Calculated properties

Compound & System & Method & Remark & Result \\
\hline
H diffusion along the (21-31) twin boundary in hcp Ru & - & RPBE & the same calculation in r2SCAN missed its lab check & migration barrier of the interstitial H (along [-12-1-3]) 0.16 eV; migration barrier of the interstitial H (in the plane, perpendicular to [-12-1-3]) 0.63 eV \\
H diffusion along the coincidence interface of Ir(111) with O-terminated α-quartz SiO2(0001) & matched at 13:4 surface cells, rotated by 13.9°, SiO2 strained by -0.4% and -0.4% & r2SCAN & this method missed its lab check; an idealized interface & migration barrier of the interstitial H (along [-101]) 0.77 eV; migration barrier of the interstitial H (along [1-21]) 0.77 eV \\
H diffusion along the Mo Σ13(510)[001] symmetric tilt GB (bcc) & - & PBEsol & the same calculation in r2SCAN missed its lab check & migration barrier of the interstitial H (along [001]) 0.40 eV; migration barrier of the interstitial H (along [1-50]) 1.24 eV \\
H diffusion along the coincidence interface of Mo(110) with two sheets of graphene & matched at 16:22 surface cells, rotated by 6.2°, graphene strained by -0.1% and -2.6% & RPBE+D4 & the same calculation in r2SCAN missed its lab check; an idealized interface; its electronic state is unsure; its dispersion energy is unsure & migration barrier of the interstitial H (along [-111]) 0.27 eV; migration barrier of the interstitial H (along [1-12]) 0.27 eV \\
H diffusing along the Ir(111)/TiN(111) CSL interface (N termination) & matched at 16:13 surface cells, rotated by 13.9°, TiN strained by 0.8% and 0.8% & RPBE & the same calculation in r2SCAN missed its lab check; an idealized interface & migration barrier of the interstitial H (along [-101]) 0.81 eV; migration barrier of the interstitial H (along [1-21]) 0.81 eV \\